Computed values

formula, system, functional, remark, E(OH beside 2 trapped e⁻) − E(hydride) at charge -1 [eV]
a-In-Nb-O (In:Nb = 5:1) containing an H_i defect, mean across sites, HISS, "a learned potential made the glass; not checked against measurements; some of its traps are shallow in r2SCAN, and may ionise in a larger cell", -0.52